First-principles data

- GaAlP2 (space group P3m1, #156): PBEsol shear modulus (Hill average) 47.81 GPa, Young's modulus (Hill average) 121.0 GPa, elastic constant C11 156.3 GPa, elastic constant C12 57.16 GPa, elastic constant C13 41.16 GPa
- SnSiO4 (space group F-43m, #216): SevenNet-0 (machine-learned potential) shear modulus (Hill average) 23.74 GPa, Young's modulus (Hill average) 66.09 GPa, elastic constant C11 118.5 GPa, elastic constant C12 93.64 GPa, elastic constant C44 36.56 GPa, Poisson's ratio (Hill average) 0.392
- WNbGe2Si2 (space group Amm2, #38): PET-OMAD-S (machine-learned potential) shear modulus (Hill average) 130.1 GPa, Young's modulus (Hill average) 312.9 GPa, Poisson's ratio (Hill average) 0.202, longitudinal speed of sound in a polycrystal 6.205 km/s, transverse speed of sound in a polycrystal 3.792 km/s, elastic Debye temperature 509.8 K
- BN (space group P-6m2, #187): GFN1-xTB (tight binding) shear modulus (Hill average) 78.61 GPa, Young's modulus (Hill average) 195.0 GPa, elastic constant C11 837.3 GPa, elastic constant C12 238.8 GPa, elastic constant C13 0.90 GPa; vs expt.: BN (cubic, F-43m): shear modulus 405 GPa (polycrystal, 298 K); BN (hexagonal, P63/mmc): Young's modulus 84 GPa (ceramic, hot-pressed, parallel direction)
- HfCoPt2Si4 (space group Pm): PET-OMat-S (machine-learned potential) shear modulus (Hill average) 54.68 GPa, Young's modulus (Hill average) 144.5 GPa, Poisson's ratio (Hill average) 0.322, longitudinal speed of sound in a polycrystal 4.486 km/s, transverse speed of sound in a polycrystal 2.301 km/s, elastic Debye temperature 312.0 K
- Hg2MgSTe2 (space group Imm2, #44): SevenNet-0 (machine-learned potential) shear modulus (Hill average) 9.70 GPa, Young's modulus (Hill average) 26.73 GPa, Poisson's ratio (Hill average) 0.378, longitudinal speed of sound in a polycrystal 2.843 km/s, transverse speed of sound in a polycrystal 1.260 km/s, elastic Debye temperature 132.9 K
- Ba4SrO5 (space group I4/mmm): rigid-ion Morse (force field) shear modulus (Hill average) 30.66 GPa, Young's modulus (Hill average) 78.48 GPa, elastic constant C11 97.84 GPa, elastic constant C12 60.81 GPa, elastic constant C13 18.79 GPa, elastic constant C33 142.6 GPa
- MoZrN2 (space group P-6m2, #187): MACE-MPA-0 (machine-learned potential) (remark: doubtful: it relaxed to a cell whose proportions differ from the given one's by over 8%) shear modulus (Hill average) 88.79 GPa, Young's modulus (Hill average) 235.1 GPa, elastic constant C11 383.1 GPa, elastic constant C12 214.5 GPa, elastic constant C13 170.6 GPa, elastic constant C33 228.4 GPa